Calculated properties

CSe (Pnma), under an applied pressure of 0.5 GPa | GW (G₀W₀@HSE06) (remark: doubtful: the result may owe much to the strain of another method's geometry) | median of the energy distribution of optical transitions 8.145 eV
SnS2O6 (P-3m1) | rev-vdW-DF2 | median of the energy distribution of optical transitions 8.010 eV
hafnium tin platinum sulfide HfSn2PtS8 (P3m1), +3.6% (0001) biaxial strain | DFT (LDA) | median of the energy distribution of optical transitions 3.546 eV | strain-induced change in total energy 27.19 meV atom⁻¹ | half-trace of the in-plane stress tensor (compression negative) 5.740 GPa
copper gallium oxide CuGaO2 (Pna2_1), -0.8% [001] uniaxial strain | mBEEF | median of the energy distribution of optical transitions 4.873 eV
thallium mercury fluoride TlHgF3 (Pm-3m) | DFT (r2SCAN) | median of the energy distribution of optical transitions 7.538 eV
Sb2O3 (C2/m) | rev-vdW-DF2 | median of the energy distribution of optical transitions 4.809 eV
SiC (P3m1), +0.75% shear strain between [11-20] and [0001] | mBJ | median of the energy distribution of optical transitions 8.424 eV
BiInSb2S3Te3 (Cm), 67% unlike-species pairs, Cm ordering | rev-vdW-DF2 | median of the energy distribution of optical transitions 1.763 eV | energy relative to the ordered Pm structure -1.227 meV atom⁻¹
Pb2ZnSn3S6 (C2/m), on the lattice of Pb2CdSn3S6 | DFT-PBEsol | median of the energy distribution of optical transitions 2.653 eV
SiC2N4 (Pn-3m) | evGW@r2SCAN | median of the energy distribution of optical transitions 10.46 eV
akimotoite (MgSiO3), +3% (11-20) biaxial strain | DFT-PBEsol | median of the energy distribution of optical transitions 12.33 eV | strain-induced change in total energy 18.09 meV atom⁻¹ | half-trace of the in-plane stress tensor (compression negative) 10.72 GPa
AlAgGeS4 (P1) | mBJ | median of the energy distribution of optical transitions 6.634 eV
bismuth selenide Bi2Se3 (P2_1/m) | HSE06+BSE | median of the energy distribution of optical transitions 2.868 eV
In4S2Se3Te (Pm) | r2SCAN+rVV10 | median of the energy distribution of optical transitions 4.405 eV
BaAgPO4 (I-4) | DFT (r2SCAN) | median of the energy distribution of optical transitions 11.00 eV
Ca2Ga2O5 (Ima2), +2.4% uniaxial strain along [010], other dimensions held | DFT-PBEsol | median of the energy distribution of optical transitions 8.462 eV | strain-induced change in total energy 4.648 meV atom⁻¹ | uniaxial tensile stress (negative in compression) 5.455 GPa
beta-MoSi2 (P6222), -1.5% uniaxial strain along [11-20], other dimensions held | Hartree-Fock | median of the energy distribution of optical transitions 9.900 eV
lead cadmium selenide Pb3CdSe4 (Amm2), under an applied pressure of 1 GPa | GW (G₀W₀@HSE06) | median of the energy distribution of optical transitions 3.394 eV
lakargiite (ZrCaO3), +1.6% [010] uniaxial strain | MS0 | median of the energy distribution of optical transitions 8.693 eV | strain-induced change in total energy 2.334 meV atom⁻¹ | uniaxial tensile stress (negative in compression) 3.816 GPa
barium chromium oxide BaCrO4 (Pnma) | DFT (r2SCAN) | median of the energy distribution of optical transitions 6.474 eV
MoO3-II (P2_1/m), -1% (001) biaxial strain | MS-B86bl | median of the energy distribution of optical transitions 5.648 eV
ZnIn2S2TeSe (P1) | LAK | median of the energy distribution of optical transitions 5.624 eV
Ga6As3P2Sb (Cm), +3% uniaxial strain along [001] | TASK | median of the energy distribution of optical transitions 4.034 eV
barium zinc oxide BaZnO2 (P4/nmm) | DFT (r2SCAN) | median of the energy distribution of optical transitions 8.562 eV
K2TlPO4 (Imm2) | G0W0+BSE | median of the energy distribution of optical transitions 8.444 eV
Zn5HgS5Se (P3m1), -2.4% [0001] uniaxial strain, lateral dimensions fixed | AM05 | median of the energy distribution of optical transitions 5.688 eV
potassium gold zirconium telluride K2Au2ZrTe4 (C222) | TASK | median of the energy distribution of optical transitions 4.206 eV
InZnI3 (C2/m) | DFT (r2SCAN) | median of the energy distribution of optical transitions 5.481 eV
PtHfS3Te (P3m1), +4.5% [0001] uniaxial strain, lateral dimensions fixed | r2SCAN+rVV10 | median of the energy distribution of optical transitions 3.125 eV | strain-induced change in total energy 3.422 meV atom⁻¹ | uniaxial tensile stress (negative in compression) 1.030 GPa
Rb2SnClBr5 (I4mm) | DFT (r2SCAN) | median of the energy distribution of optical transitions 8.472 eV
LaScAl2O6 (P-3m1) | DFT (r2SCAN) | median of the energy distribution of optical transitions 9.651 eV
cubic antiperovskite Ca3GeO, +3% (001) biaxial strain | mTASK (remark: doubtful) | median of the energy distribution of optical transitions 3.928 eV